Computed values

crystal; symmetry; case; method; remark; Np↑ − Np↓ in the atom's PAW sphere [electrons]
alpha-quartz SiO2; P3221; Al on Si's site next to F on O's site, charge +1, spin 1/2, about C1 symmetry, nucleus: O with 2 Si at 1.60 to 1.62 Å, 5.03 Å from the atom with the most spin; DFT-HSE06; HSE06, which gave the structure, may spread the hole too far; 0.016